O vacancy near the interface of monoclinic HfO2 with its (001) face on amorphous SiO2, m-HfO2, 5.9 Å from interface 2, 3×Hf coordination by DFT-r2SCAN (remark: one site in one model; one charge is only metastable; the same calculation in HSE06 missed its lab check) → trap level E_t(-1/-2) above E_V of monoclinic HfO2 4.74 eV